At the PBEsol on HSE06 geometries level, the sulfur–aluminum complex (SSi–AlSi) in silicon-I (charge 0, spin 1/2, about Cs symmetry, nucleus: Si with 4 Si at 2.35 to 2.36 Å, 5.78 Å from the atom with the most spin) shows a net spin within the atom's Voronoi cell of 0.013 electrons.